We ran r²SCAN+rVV10 with HSE06 band edges on interstitial In in BiInTe2 (R3m) (remark: further charges may be stable; The perfect crystal gains by a distortion that a defect or a carrier set off in another calculation, so it is probably unstable at 0 K, and these numbers are for the undistorted form) and found that its (+1/-1) transition level above the valence band is 0.08 eV and its (+1/-1) transition level below the conduction band is 0.06 eV.

When CrO(PO₄) (P4/n) is calculated with r²SCAN+U+rVV10, the volume is 10.9 A^3/atom.

We ran r²SCAN with HSE06 band edges on beryllium on the boron site in AgBO₂ (Cc) (in equilibrium with the phases into which the crystal would decompose) (remark: further charges may be stable) and found that its ΔE_f(q = -1) with the Fermi energy at the VBM is 1.43 eV.

When vanadium on the aluminum site in AgAl₃As₂Se₂ (P4̄m2) (site 2f at 0.5 0.5 0.26) is calculated with r²SCAN with HSE06 band edges (remark: further charges may be stable), the (+1/0) donor level above the valence band is 0.26 eV, the (+1/0) donor level below the conduction band is 1.81 eV, the (0/-1) acceptor level above the valence band is 1.40 eV and the (0/-1) acceptor level below the conduction band is 0.67 eV.

When the (100) surface of ThB4 (P4/mbm) (ending in ThB over B) is calculated with r2SCAN, the outward relaxation of surface B atoms relative to the slab center is 0.02 Å and the outward relaxation of surface Th atoms relative to the slab center is -0.05 Å.

We ran HSE06 on double perovskite Ca₂ScSbO₆(001) (outermost layer Ca₂O₂, subsurface 2 O, from the bulk band edges) and found that its valence band maximum below the vacuum level is 5.82 eV.

When Mn₂SnBr₆ (C2/m) is calculated with r²SCAN+U+rVV10, the formation energy from the elements is -1.09 eV per atom.

We ran HSE06 on the gallium–nitrogen complex (Ga_Sn–N_O) in alpha-SnO and found that its binding energy E_b for p-type limit, E_F = E_v (> 0 is attractive) is 0.49 eV, its binding energy E_b for E_F = E_v + E_g/2 (> 0 is attractive) is 0.27 eV, its binding energy E_b for n-type limit, E_F = E_c (> 0 is attractive) is -0.30 eV and its binding energy E_b for neutral defects (> 0 is attractive) is 0.65 eV.

We ran r²SCAN+rVV10 with HSE06 band edges on nitrogen on the tellurium site in Bi₃SbTe₆ (R3̄m) (site 6c at 0 0 0.21, in the growth that favours it most) and found that its formation energy with the Fermi level at midgap is 3.22 eV.

When barium on the potassium site in K₄Na₂Si₆O₁₅ (C2/c) (site 8f at 0.06 0.13 0.17, in the growth that favours it most) is calculated with r²SCAN with HSE06 band edges (remark: further charges may be stable), the ΔE_f(q = +1) with the Fermi energy at the VBM is -3.69 eV and the ΔE_f(q = 0) with the Fermi energy at the VBM is 2.09 eV.

When the (010) surface of Sc2Cu2Zn3 (C2/m) (ending in Sc2Cu2Zn3 over Sc2Cu2Zn3) is calculated with r2SCAN, the outward relaxation of surface Sc atoms relative to the slab center is -0.13 Å, the outward relaxation of surface Cu atoms relative to the slab center is -0.03 Å and the outward relaxation of surface Zn atoms relative to the slab center is -0.05 Å.

We ran r2SCAN on CoPdSb₂(101̄1) (P3̄m1) (outermost layer Co, subsurface Sb) and found that its work function φ is 3.94 eV.

When Sn migration by the interstitial mechanism in InGaZnO4 (P2/m) (ordered crystalline, charge +4) is calculated with r2SCAN (remark: In r2SCAN a form with the displaced host atom further from the guest, or the host further rearranged, lies up to 0.9 eV below the lowest compact form), the migration energy (E_m) parallel to [0 1 0] is 1.47 eV, the upper bound to the energy barrier for 2D migration in the (0 0 1) plane is 1.77 eV and the upper bound to the energy barrier for migration in three dimensions is 2.72 eV.

When Hg(NO₃)I (Pnma) is calculated with HSE06, the calculated monolayer bandgap E_g is 4.02 eV.

When KMgSb (P4/nmm) is calculated with r²SCAN+rVV10, the shortest Mg–Sb bond length is 2.91 Å and the shortest K–Sb bond length is 3.61 Å.

When a fluorine-on-oxygen antisite in K₂AlF₅·H₂O (Cmcm) is calculated with HSE06, the (+1/-1) transition level above the valence band is 4.99 eV and the (+1/-1) transition level below the conduction band is 3.37 eV.